PET-OMAD-S (machine-learned potential) run on PtPd2Bi3 (R-3c) finished: bulk modulus = 102 GPa